We ran ωB97M-V/SMD//B3LYP-D4 with no outer waters on [MnF3(OH)]2- in aqueous media (tetrahedral, sextet) and found that its Wiberg bond order from Mn to F is 0.24 and its Wiberg bond order from Mn to hydroxide is 0.30.
When MnF2(H2O)4⁺ (aq) (octahedral, S = 2) is calculated with ωB97M-V/SMD//B3LYP-D4 with no outer waters, the Wiberg bond order from Mn to F is 0.55, the lowest Wiberg bond order from Mn to water is 0.21 and the highest Wiberg bond order from Mn to water is 0.22.